First-principles data

Calculations on *(CH3)3CNH2 → *(CH3)3CNH + *H on C6H6*-precovered Mo(110), 1.7 C6H6* nm⁻² (surface cell area 1.75 nm²) with harmonic transition-state theory on r²SCAN+rVV10//rev-vdW-DF2 (remark: the same calculation in rev-vdW-DF2 missed its lab check on clean surfaces' barriers; may be too fast, as any rise to the separated fragments isn't counted) yield a log10(k1/s⁻¹), forward step, T = 200 °C of 7.0, a log10(k1/s⁻¹), forward step, T = 300 °C of 8.0 and a log10(k1/s⁻¹), forward step, T = 400 °C of 8.7. Calculations on CH3F* dissociation to CH3* + F* on the (110) face of Al-terminated D0₂₃ (ZrAl3-type) ZrAl3 with harmonic transition-state theory on RPBE//rev-vdW-DF2 yield a log10(k1/s⁻¹), forward step, T = 200 °C of 8.2, a log10(k1/s⁻¹), forward step, T = 300 °C of 9.0, a log10(k1/s⁻¹), forward step, T = 400 °C of 9.6, a log10 of the site-normalized backward rate constant in s⁻¹ at unit coverages, 300 °C of -11.6 and a log10 of the reactive sticking probability at 300 °C of -6.3. With harmonic transition-state theory on optB88-vdW//rev-vdW-DF2, we obtain for the reaction Ir(MeCp)(chd)* → Ir(cyclo[CH2CHCHCHCHCH])(MeCp)* + H* on Ir(211) precovered with 7.7 NH per nm² (1.82 nm² cell, chd: 1,3-cyclohexadiene) (remark: the same calculation in rev-vdW-DF2 missed its lab check on clean surfaces' barriers; an adsorbate's ring lies on the surface, and has nearly left its metal; the barrier may be far too high, as the path may not begin at the reactant's lowest pose; the barrier may be too low, as DFT didn't follow the whole path; DFT didn't follow the whole path; may be too fast, as any rise to the separated fragments isn't counted) a log10(k1/s⁻¹), forward step, T = 200 °C of -1.1, a log10(k1/s⁻¹), forward step, T = 300 °C of 1.5 and a log10(k1/s⁻¹), forward step, T = 400 °C of 3.4. With harmonic transition-state theory on RPBE//rev-vdW-DF2, we obtain for the fragmentation of surface-bound Rh(CH2CHCH2)(CO)2 into surface-bound Rh(CO)2 and CH2CHCH2 on the (211) face of rhodium initially covered by 1.9 CH2CHCH2/nm² (surface cell area 1.07 nm²) (remark: the layer rearranges into a higher form than its reference, and a lower one may exist; may be too fast, as any rise to the separated fragments isn't counted) a log10(k1/s⁻¹), forward step, T = 200 °C of 12.1, a log10(k1/s⁻¹), forward step, T = 300 °C of 12.2, a log10(k1/s⁻¹), forward step, T = 400 °C of 12.3 and a log10 of the reactive sticking coefficient at 300 °C, neglecting site blocking by the layer of 0.0. Calculations on the reaction Si(CH3)2(OC(CH3)(CHC(CH3)(O)))* → Si(CH3)(OC(CH3)(CHC(CH3)(O)))* + CH3* on Pt(111) with harmonic transition-state theory on r²SCAN+rVV10//rev-vdW-DF2 (remark: the same calculation in rev-vdW-DF2 missed its lab check on barriers) yield a log10(k1/s⁻¹), forward step, T = 200 °C of 8.3, a log10(k1/s⁻¹), forward step, T = 300 °C of 9.0, a log10(k1/s⁻¹), forward step, T = 400 °C of 9.5 and a log10 of the site-normalized backward rate constant in s⁻¹ at unit coverages, 300 °C of 2.2. With harmonic transition-state theory on optB88-vdW//rev-vdW-DF2, we obtain for the reaction CoCp(CO)2* → Co(cyclo[CCHCHCHCH])(CO)2* + H* on Si-terminated CoSi2(111) precovered with 6.1 I per nm² (surface cell area 1.49 nm²) (remark: the same calculation in rev-vdW-DF2 missed its lab check on clean surfaces' barriers; the layer rearranges into a higher form than its reference, and a lower one may exist; the search may have missed a lower arrangement of the layer; may be too fast, as any rise to the separated fragments isn't counted) a log10(k1/s⁻¹), forward step, T = 200 °C of -10.4, a log10(k1/s⁻¹), forward step, T = 300 °C of -6.5, a log10(k1/s⁻¹), forward step, T = 400 °C of -3.8 and a log10 of the reactive sticking coefficient at 300 °C, neglecting site blocking by the layer of -17.9. Calculations on the surface step Al(CH3)3(ads) → Al(CH3)2(ads) + CH3(ads) on Al/Sc-terminated Al3Sc(111) with a preadsorbed Cp coverage of 3.0 nm⁻² (surface cell area 2.03 nm²) with harmonic transition-state theory on optB88-vdW//rev-vdW-DF2 (remark: the same calculation in rev-vdW-DF2 missed its lab check on clean surfaces' barriers; the surface itself rearranges; may include a further rebuilding of the surface) yield a log10(k1/s⁻¹), forward step, T = 200 °C of 2.0, a log10(k1/s⁻¹), forward step, T = 300 °C of 3.3, a log10(k1/s⁻¹), forward step, T = 400 °C of 4.3, a log10 of the site-normalized backward rate constant in s⁻¹ at unit coverages, 300 °C of 2.6 and a log10 of the reactive sticking coefficient at 300 °C, neglecting site blocking by the layer of -8.0. Calculations on the reaction IrCl* → Ir* + Cl* on Al/Ir-terminated IrAl(110) precovered with 6.8 Al(CH3) per nm² (surface cell area 1.02 nm²) with harmonic transition-state theory on optB88-vdW//rev-vdW-DF2 (remark: the same calculation in rev-vdW-DF2 missed its lab check on clean surfaces' barriers; only an estimate, as no saddle converged) yield a log10(k1/s⁻¹), forward step, T = 200 °C of -7.3, a log10(k1/s⁻¹), forward step, T = 300 °C of -3.8 and a log10(k1/s⁻¹), forward step, T = 400 °C of -1.3. With harmonic transition-state theory on RPBE//rev-vdW-DF2, we obtain for the decomposition of adsorbed CH2 to adsorbed CH and adsorbed H on silicon-terminated HfSi(210) (indexed with b < c < a) a log10(k1/s⁻¹), forward step, T = 200 °C of 3.6, a log10(k1/s⁻¹), forward step, T = 300 °C of 5.3, a log10(k1/s⁻¹), forward step, T = 400 °C of 6.5 and a log10 of the site-normalized backward rate constant in s⁻¹ at unit coverages, 300 °C of 7.2. Calculations on H abstraction from adsorbed Cu(acac)2, giving Cu(CH3C(O)CHC(CH2)O)(acac)* and H*, on θ-CuAl2(001) (Al termination) bearing a CH3CH(CH2)CH3 precoverage of 2.7 nm⁻² (1.83 nm² cell, acac: acetylacetonate) with harmonic transition-state theory on RPBE//rev-vdW-DF2 (remark: the surface itself rearranges; the layer rearranges into a higher form than its reference, and a lower one may exist; it may split as it lands; the search may have missed a lower arrangement of the layer; may be too fast, as any rise to the separated fragments isn't counted) yield a log10(k1/s⁻¹), forward step, T = 200 °C of -0.8, a log10(k1/s⁻¹), forward step, T = 300 °C of 1.4 and a log10(k1/s⁻¹), forward step, T = 400 °C of 2.9. Calculations on the reaction Hf(CH3O)(MeCp)(CH3)* → Hf(CH3O)(MeCp)* + CH3* on Hf/N-terminated HfN(100) with harmonic transition-state theory on RPBE//rev-vdW-DF2 (remark: the saddle has no imaginary mode on a rigid slab) yield a log10(k1/s⁻¹), forward step, T = 200 °C of 6.6, a log10(k1/s⁻¹), forward step, T = 300 °C of 7.7, a log10(k1/s⁻¹), forward step, T = 400 °C of 8.4 and a log10 of the site-normalized backward rate constant in s⁻¹ at unit coverages, 300 °C of 6.1. With harmonic transition-state theory on r²SCAN+rVV10//rev-vdW-DF2, we obtain for the fragmentation of adsorbed CHOH into CH and OH adspecies on Al-terminated NiAl(100) (remark: the same calculation in rev-vdW-DF2 missed its lab check on barriers) a log10(k1/s⁻¹), forward step, T = 200 °C of 13.0, a log10(k1/s⁻¹), forward step, T = 300 °C of 13.1, a log10(k1/s⁻¹), forward step, T = 400 °C of 13.1 and a log10 of the site-normalized backward rate constant in s⁻¹ at unit coverages, 300 °C of -7.1. Calculations on the reaction NbCl5* + H* → NbCl4* + HCl* on Si-terminated NbSi2(10-12) precovered with 9.8 H per nm² (1.53 nm² cell) with harmonic transition-state theory on rev-vdW-DF2 (remark: this method missed its lab check on clean surfaces' barriers; the surface itself rearranges; the layer rearranges into a higher form than its reference, and a lower one may exist; may be too fast, as any rise to the separated fragments isn't counted) yield a log10 of the site-normalized forward rate constant in s⁻¹ at unit coverages, 200 °C of -3.5, a log10 of the site-normalized forward rate constant in s⁻¹ at unit coverages, 300 °C of -0.4 and a log10 of the site-normalized forward rate constant in s⁻¹ at unit coverages, 400 °C of 1.7. With harmonic transition-state theory on r²SCAN+rVV10//rev-vdW-DF2, we obtain for the reaction HI* → H* + I* on Ru(0001) precovered with 1.3 dmbd per nm² (1.59 nm² cell, dmbd: 2,3-dimethylbutadiene) (remark: the same calculation in rev-vdW-DF2 missed its lab check on clean surfaces' barriers) a log10(k1/s⁻¹), forward step, T = 200 °C of 11.3, a log10(k1/s⁻¹), forward step, T = 300 °C of 11.6, a log10(k1/s⁻¹), forward step, T = 400 °C of 11.8 and a log10 of the site-normalized backward rate constant in s⁻¹ at unit coverages, 300 °C of -9.8. Calculations on the reaction Al(acac)Cl* → AlCl* + acac* on Al-terminated Ni2Al3(10-11) (acac: acetylacetonate) with harmonic transition-state theory on optB88-vdW//rev-vdW-DF2 (remark: the same calculation in rev-vdW-DF2 missed its lab check on barriers; no saddle was found on the path) yield a log10(k1/s⁻¹), forward step, T = 200 °C of 2.1, a log10(k1/s⁻¹), forward step, T = 300 °C of 4.3, a log10(k1/s⁻¹), forward step, T = 400 °C of 5.8 and a log10 of the site-normalized backward rate constant in s⁻¹ at unit coverages, 300 °C of 5.7. With harmonic transition-state theory on optB88-vdW//rev-vdW-DF2, we obtain for the reaction HCl* → Cl* + H* on Si-terminated tetragonal WSi2(112) precovered with 12.1 F per nm² (1.24 nm² cell) (remark: the same calculation in rev-vdW-DF2 missed its lab check on clean surfaces' barriers; the surface itself rearranges; the layer has a lower arrangement that the search missed; the layer rearranges into a higher form than its reference, and a lower one may exist; the search may have missed a lower arrangement of the layer; may include a further rebuilding of the surface; the saddle is mainly another motion than the bond's breaking) a log10(k1/s⁻¹), forward step, T = 200 °C of 3.6, a log10(k1/s⁻¹), forward step, T = 300 °C of 5.0 and a log10(k1/s⁻¹), forward step, T = 400 °C of 6.1. Calculations on the reaction Mo(N(CH3)2)4* → Mo(N(CH3)2)3* + N(CH3)2* on Si-terminated tetragonal MoSi2(112) precovered with 4.8 H per nm² (surface cell area 1.65 nm²) with harmonic transition-state theory on r²SCAN+rVV10//rev-vdW-DF2 (remark: the same calculation in rev-vdW-DF2 missed its lab check on clean surfaces' barriers; the saddle has no imaginary mode on a rigid slab; the surface itself rearranges; may be too fast, as any rise to the separated fragments isn't counted) yield a log10(k1/s⁻¹), forward step, T = 200 °C of 7.7, a log10(k1/s⁻¹), forward step, T = 300 °C of 8.7 and a log10(k1/s⁻¹), forward step, T = 400 °C of 9.5. Calculations on Cu(111): cyclo[C(CF3)CHC(CF3)OSiHO]* → cyclo[C(CF3)CHC(CF3)OSiO]* + H* with harmonic transition-state theory on rev-vdW-DF2 (remark: this method missed its lab check on barriers) yield a log10(k1/s⁻¹), forward step, T = 200 °C of 9.0, a log10(k1/s⁻¹), forward step, T = 300 °C of 9.9, a log10(k1/s⁻¹), forward step, T = 400 °C of 10.5 and a log10 of the site-normalized backward rate constant in s⁻¹ at unit coverages, 300 °C of 11.2. With harmonic transition-state theory on RPBE//rev-vdW-DF2, we obtain for the reaction Ru(EtCp)* → Ru(cyclo[C(CH2CH2)CHCHCHCH])* + H* on Al/Ru-terminated RuAl(110) a log10(k1/s⁻¹), forward step, T = 200 °C of 4.6, a log10(k1/s⁻¹), forward step, T = 300 °C of 5.9, a log10(k1/s⁻¹), forward step, T = 400 °C of 6.9 and a log10 of the site-normalized backward rate constant in s⁻¹ at unit coverages, 300 °C of 9.6. Calculations on the reaction SiH2C(CH3)(NCH3)2* → Me-amd* + SiH2* on Ni/Si-terminated NiSi(010) (axes b < a < c) (Me-amd: N,N'-dimethylacetamidinate) with harmonic transition-state theory on RPBE//rev-vdW-DF2 yield a log10(k1/s⁻¹), forward step, T = 200 °C of 10.7, a log10(k1/s⁻¹), forward step, T = 300 °C of 11.2, a log10(k1/s⁻¹), forward step, T = 400 °C of 11.5 and a log10 of the site-normalized backward rate constant in s⁻¹ at unit coverages, 300 °C of -0.5.